crystal  symmetry  system  functional  remark  energy of formation [eV]
Pt9Sn2Bi  P4/mmm  neutral Pt vacancy (site 1 of 4), 24-atom cell, from the pure elements  HSE06  doubtful: it includes the strain energy of another functional's geometry  0.6
Mg3ZnGa4  P-1  neutral O interstitial, 32-atom cell, from the pure elements  BEEF-vdW  doubtful: it includes the strain energy of another functional's geometry  -3.7
Mg₃Y₃AuAgCu  P3  Agᵢ×, 27-atom cell, from the pure elements  HSE06  doubtful: it includes the strain energy of another functional's geometry  1.3
TiMnO₄  P2₁/c  V_O× (next to 2 Mn and 1 Ti), 36-atom cell, from the pure elements  HSE06  doubtful: it includes the strain energy of another functional's geometry  1.6
Hf₃TiO₈  P-43m  Hfᵢ×, 24-atom cell, from the pure elements  LAK  doubtful: it includes the strain energy of another functional's geometry  5.2
La₂AuAl₇  P4mm  V_Au×, 40-atom cell, from the pure elements  PBEsol  -  2.2
Mn₂Rh₃Ge  P-3m1  Rh_Ge×, 36-atom cell, from the pure elements  MACE-MPA-0 (machine-learned potential)  -  2.1
LiAg₃I₄  I-42m  V_Ag× (site 1 of 2), 32-atom cell, from the pure elements  vdW-DF3-opt1  doubtful: it includes the strain energy of another functional's geometry  0.8
Ta₂Ti₃C₅  R-3m  V_C× (next to 3 Ta and 3 Ti), 40-atom cell, from the pure elements  r²SCAN+SOC  doubtful: it includes the strain energy of another functional's geometry  1.0
YPt₆B₂  P6/mmm  V_B×, 54-atom cell, from the pure elements  PBEsol  -  1.5
ScPt₂Zn  I4/mmm  Pt_Sc×, 32-atom cell, from the pure elements  r2SCAN  -  2.1
Ga₂Al₃As₄Sb  Imm2  V_Al× (site 3 of 3), 30-atom cell, from the pure elements  r²SCAN+D4  doubtful: it includes the strain energy of another functional's geometry  4.5
In₇P₅Sb₂  R3m  V_P× (site 4 of 5), 42-atom cell, from the pure elements  MACE-MPA-0 (machine-learned potential)  -  1.7
RhPd2In4  I4/mmm  neutral Rh vacancy, 28-atom cell, from the pure elements  PET-OMat-S (machine-learned potential)  -  0.7
Hf₂CoCu₃Al₂  P3m1  Al_Cu× (next to 3 Al, 1 Co, 3 Cu and 4 Hf), 32-atom cell, from the pure elements  r²SCAN+SOC  doubtful: it includes the strain energy of another functional's geometry  -0.1
KAuCl₄  P2₁/c  V_Au× (site 2 of 2), 24-atom cell, from the pure elements  r²SCAN+D3(BJ)  doubtful: it includes the strain energy of another functional's geometry  3.2